DFT results

PBE0-D3(BJ) run on gaseous SnH2 finished: Sn-L bond length (L bound through H) = 1.774 Å, q_IAO of the central Sn = 0.32 e, Bader partial charge on the Sn centre = 0.84 e
PBEsol ΔSCF on r2SCAN+rVV10 geometries run on OH-terminated amorphous HfO₂ (6.7 OH nm⁻²), O atom (bonded to H and C, and to Hf of the surface) of intact adsorbed EtOH, adsorption density 0.84 nm⁻² (remark: not checked against measurements; one small patch, and a learned potential made the glass) finished: core-level O 1s binding-energy shift (relative to O bonded to H and C in gaseous EtOH) = -0.83 eV